* CH3CH2C/Ir(100) adsorption system: rev-vdW-DF2 shortest adsorbate-to-substrate C–Ir bond distance 2.17 Å, longest carbon-carbon bond length in the adsorbate 1.53 Å, C-H bond length of the adsorbed species 1.10 Å